DFT results

PBE predicts that CuZnS₂ [P4̄m2] (+2% biaxial (110) strain at constant perpendicular cell length) has a mean density of states in a window of roughly ±0.2 eV centred on EF of 0.700 states/eV per atom, a mean Fermi velocity ⟨vF⟩ of 3.077 10⁵ m/s, a total energy per atom referenced to zero strain of 6.838 meV/atom and an average in-plane normal stress (+ tensile, − compressive) of 2.897 GPa.